At the HSE06 level, orthorhombic NaAu3ZrTe4 (Ima2, no. 46) (remark: doubtful: it includes the strain energy of another functional's geometry) shows an energy relative to the P-43m ordering of 95.27 meV atom⁻¹.

At the PET-OMat-S (machine-learned potential) level, orthorhombic Hg3ZnS4 (Amm2, no. 38) (Ima2-type ordering) shows an energy relative to the P-43m ordering of 10.54 meV atom⁻¹.